Simulation summary

formula; symmetry; system; method; result
Fr1 O2 Pd1; Cmcm; -; r2SCAN+D3(BJ); volume 24.7 Å³/atom
Al7 As3 P2 Sb2; R3m; +3% biaxial strain in the (10-10) plane; PBE0-1/3; calculated smallest direct gap 1.993 eV